Computed values

Calculations on the gas-phase ion-pair formation e⁻ + GeMe3(OtBu) → GeMe2(OtBu)⁺ + CH3⁻ + e⁻ with ωB97M-V//ωB97X-D3(BJ) (remark: not checked against measurements) yield a 0 K thermochemical threshold energy of 9.42 eV.